Simulation summary

[HISS] V_O defect in the interface region of a-Al2O3 on a-SiO2, 5.2 Å into the amorphous Al2O3 from interface 1, total charge 0, reaction: among the atoms of the O vacancy + H2, a step that breaks Al-O, Al-H, Al-H, Al-O, Al-H and Al-O and forms Al-O, Al-O, Al-O and Al-H (remark: one path at one site in one model; not checked against measurements): energy of the initial state relative to the neutral site alone and H2 in the gas = -1.43 eV
[r²SCAN+rVV10] regular In-O bond near the interface of Al2O3 on In-terminated InP(001), 0.5 Å into the amorphous Al2O3 from interface 1, the upper cation-terminated (001) face of InP against Al2O3, total charge 0, reaction: In-O + H2 → In-H + H-O (remark: one path at one site in one model; the bonds that change differ from those named; may include a change elsewhere in the stack; not checked against measurements): energy of the initial state relative to the neutral site alone and H2 in the gas = 0.46 eV, energy of the transition state relative to the neutral site alone and H2 in the gas = 0.74 eV
[HISS] near-interface O vacancy in Al2SiO5/GaN(0001), 5.0 Å into the amorphous Al2SiO5 from interface 1, the Ga face, (0001), of GaN against Al2SiO5, total charge 0, reaction: the O vacancy + H2 → 2 H on its cations (remark: one path at one site in one model; may include a change elsewhere in the stack; not checked against measurements): energy of the initial state relative to the neutral site alone and H2 in the gas = 0.08 eV, energy of the transition state relative to the neutral site alone and H2 in the gas = 2.02 eV, energy of the final state relative to the neutral site alone and H2 in the gas = -0.66 eV
[HSE] oxygen vacancy (V_O) close to the interface between amorphous SiO2 and amorphous InGaZnO4 (model 2), 0.5 Å into the amorphous InGaZnO4 from interface 2, total charge 0, reaction: the O vacancy + H2 → 2 H on its cations (remark: one path at one site in one model; not checked against measurements): energy of the initial state relative to the neutral site alone and H2 in the gas = 0.44 eV, energy of the transition state relative to the neutral site alone and H2 in the gas = 1.66 eV, energy of the final state relative to the neutral site alone and H2 in the gas = -0.49 eV
[HISS] oxygen vacancy near the interface between amorphous Al2O3 and SnO(001), 2.7 Å into the amorphous Al2O3 from interface 1, total charge 0, reaction: the O vacancy + H2 → 2 H on its cations (remark: one path at one site in one model; not checked against measurements): energy of the initial state relative to the neutral site alone and H2 in the gas = 0.03 eV, energy of the transition state relative to the neutral site alone and H2 in the gas = 0.54 eV
[HISS] an O vacancy near the interface of nitrided SiO2 on the polar faces of 4H-SiC, 0.6 Å into the amorphous SiO2 from interface 2, the C face, (000-1), of 4H-SiC against nitrided SiO2, total charge 0, reaction: Si-C + H2 → Si-H + H-C (remark: one path at one site in one model; the reactants have a lower arrangement; not checked against measurements): energy of the initial state relative to the neutral site alone and H2 in the gas = 0.46 eV
[RPBE] intact Hf–O bond close to the interface between amorphous HfO2 and the amorphous SiO2 beneath it (model 2), 0.9 Å into the amorphous HfO2 from interface 1, total charge 0, reaction: among the atoms of Hf-O + H2, a step that breaks Hf-O and H-H and forms Hf-O, Hf-H, Hf-O and O-H (remark: one path at one site in one model; may include a change elsewhere in the stack; not checked against measurements): energy of the initial state relative to the neutral site alone and H2 in the gas = 1.71 eV
[r²SCAN+rVV10] an O vacancy near the interface of Al-doped HfO2/SiO2 on Si(001), 0.8 Å into the amorphous SiO2 from interface 2, the first interface of SiO2 with HfO2, total charge 0, reaction: Si-Si + H2 → Si-H + H-Si (remark: one path at one site in one model; may include a change elsewhere in the stack; not checked against measurements): energy of the initial state relative to the neutral site alone and H2 in the gas = 0.03 eV, energy of the transition state relative to the neutral site alone and H2 in the gas = 2.66 eV, energy of the final state relative to the neutral site alone and H2 in the gas = -0.23 eV